| Formula | Symmetry | Case | Theory | Remark | Formation energy per atom [eV per atom] |
|---|---|---|---|---|---|
| SrBa3O8 | Immm | - | SevenNet-l3i5+D3(BJ) (machine-learned potential) | - | -1.96 |
| BeZn4S3Te2 | R3m | - | HSE | - | -0.71 |
| MoPt2Si3 | Pmc21 | - | MS0 | - | -0.54 |
| PdCuTa10 | P-1 | - | PET-OMat-S (machine-learned potential) | - | -0.02 |
| In2Ti3ZrHf2 | Fmmm | - | vdW-DF-cx | doubtful: it includes the strain energy of another functional's geometry | -0.14 |
| Hf2Zr7 | P-62m | - | PET-OMat-S (machine-learned potential) | - | 0.03 |
| NiPtFe4 | Pmmm | - | HSE | doubtful: it includes the strain energy of another functional's geometry | -0.18 |
| Ta6Ru7 | R-3m | - | PET-MAD-S 1.6 (machine-learned potential) | - | -0.22 |
| Ga2La5 | C2/c | - | HSE | doubtful: it includes the strain energy of another functional's geometry | -0.38 |
| SrIn2I4 | C2/m | - | rev-vdW-DF2 | doubtful: it includes the strain energy of another functional's geometry | -1.24 |
| InZn2LaMg | I-4m2 | - | rev-vdW-DF2 | doubtful: it includes the strain energy of another functional's geometry | -0.38 |
| Ru5Ni3 | P-6m2 | - | HSE | doubtful: it includes the strain energy of another functional's geometry | 0.22 |
| orthorhombic CaGe2O5 | - | - | DFT-LDA | doubtful: it includes the strain energy of another functional's geometry | -2.49 |
| Y2Sb | P4/nmm | - | r²SCAN | - | -0.99 |
| IrTiO4 | I41md | - | BLYP | - | -2.13 |
| BeZnTeS | Cm | - | PET-MAD-S 1.6 (machine-learned potential) | - | -0.74 |
| Zr4Se3Te5 | Pm | - | rVV10 | - | -1.01 |
| SnNiSb2 | P3m1 | - | BLYP | - | 0.15 |
| Sc4Pb3O9 | R-3m | - | DFT-LDA | doubtful: it includes the strain energy of another functional's geometry | -2.96 |
| KLiHgF6 | P312 | - | vdW-DF-cx | - | -1.90 |
| Na5HF4 | C2/m | - | vdW-DF2 | doubtful: it includes the strain energy of another functional's geometry | -2.56 |
| AuCuCs2I6 | I4/mmm | - | PET-OMat-S+D3(BJ) (machine-learned potential) | - | -0.97 |
| CaBiBS4 | C2/m | sheet, 1 layer | r2SCAN+D3(BJ) | - | -1.00 |
| Cu2Ag8Mn | C2/m | - | DFT-LDA | doubtful: it includes the strain energy of another functional's geometry | 0.16 |
| Ba4SiGeO8 | Pm | - | HSE | - | -2.81 |
| BiSc2S | R-3m | - | r2SCAN+SOC | - | -1.41 |
| Ag2GeSTe2 | Cmc21 | - | DFT-LDA | doubtful: it includes the strain energy of another functional's geometry | -0.03 |
| CsAsH | C2/m | - | GGA-PBEsol | - | -0.31 |
| CoVMn2Mo2 | C2/m | - | r²SCAN | doubtful: the reference from which the result counts may be unsound | 0.11 |
| Ti2Hf3S5Se5 | Cm | - | HSE06+D3(BJ) | doubtful: it includes the strain energy of another functional's geometry | -1.56 |
| SnAu2Pd3As2 | Cm | - | GGA-PBEsol | - | -0.22 |
| SnSi3CGe3 | R3m | - | PET-OMat-S (machine-learned potential) | - | 0.20 |